DFT results

| Formula | Symmetry | System | Theory | Electron affinity (EA) [eV] |
|---|---|---|---|---|
| FeRuO4 | P21/c | (11-1) surface plane, O-terminated, with FeRuO2 beneath, from the bulk band edges | r²SCAN | 6.3 |
| CrH16C8O2Br2 | P-1 | (010) surface plane, terminated by a half-occupied layer of H, with a half-occupied layer of H and HC beneath, from the bulk band edges | r2SCAN+rVV10 | 2.0 |
| BaGa2As2 | P21/c | (10-1) surface plane, Ga-terminated, with BaGaAs2 beneath, from the bulk band edges | HSE06 | 2.3 |
| BaBOF3 | P21/c | (010) surface plane, F-terminated, with Ba beneath, from the bulk band edges | r²SCAN | -0.1 |